Simulation summary

A15 Ti3Au, W_Au center, W doping level: 12.5%; r²SCAN; cell parameter a 5.088 Å; average distance from the impurity site to the 12 nearest atoms 2.811 Å; atomic volume change ΔΩ/Ω_0 0.225 %
SrRhGeSi2 in I4mm, neutral Ge vacancy, 25-atom cell; r²SCAN; mean outward relaxation of the nearest neighbours around the defect 0.257 Å; maximum change in position of a host atom 0.315 Å
Sn6GaBi in P4/mmm, #123; GAM (remark: doubtful: it includes the strain energy of another functional's geometry); E_form -0.04 eV per atom
In2AsSb (110) surface in I-42d, #122, thickness t = 6.7 Å; GGA-PBEsol; electron affinity χ 4.54 eV
ZrCu3 (0001) surface in P63/mmc, #194, thickness t = 6.3 Å; HSE; E_vac − E_F 4.05 eV
In3AlN3P in P3m1, #156, C_N center (next to 1 Al), sublattice concentration 1/12; optPBE-vdW (remark: doubtful: it includes the strain energy of another functional's geometry); substitutional energy 2.22 eV
TaWSi in Pnma, #62, Mo_Ta center, sublattice concentration 1/8; LDA; DOS within ~0.4 eV of E_F 0.610 states/eV per atom
SnSe in P21/m, #11, 2D sheet, layer count 1; rVV10; E_form -0.31 eV per atom